Crystal, Space group, Case, measured, Method, Result
TlFeIrO6, P312, -, -, r²SCAN+U, ⟨V_Bader⟩(Tl) 16.0 Å3; ⟨V_Bader⟩(Fe) 7.4 Å3; ⟨V_Bader⟩(Ir) 10.7 Å3; ⟨V_Bader⟩(O) 12.4 Å3
hexagonal diyttrium carbide, P63/mmc, -, -, r2SCAN, interstitial electron count per f.u. 0.11
monoclinic Tl2LaNpSe4, P2/m, Mössbauer signal from 237Np nuclei, -, r²SCAN+rVV10, Np isomer shift δ (vs. NpAl2) 23 mm/s
U2SbN2, I4/mmm, -, "density = 11.116 g/cm³ ((Na0.25Bi0.75)2O2Cl type, X-ray density)", r2SCAN, theoretical density 11 g/cm³
cubic TiFe3, Fm-3m, -, -, r2SCAN, volume per atom 12.4 Å^3/atom
triclinic C9H11Cd2NO13, P-1, -, -, HSE06, calculated bandgap 4.34 eV
NaCaBrCl2, P21/m, -, -, r²SCAN+rVV10, electric field gradient (EFG) Vzz at sodium nuclei 1.06 ×10²¹ V/m²; asymmetry parameter of the electric field gradient at Na 0.20; magnitude of the Na quadrupole coupling constant 2.66 MHz; position of the highest-frequency peak in the sodium NQR spectrum 1.34 MHz; electric field gradient (EFG) Vzz at calcium nuclei -0.80 ×10²¹ V/m²; asymmetry parameter of the electric field gradient at Ca 0.49
cubic Ba3Rh4Sn4, I-43m, -, -, r2SCAN, calculated E_gap with SO coupling 0.00 eV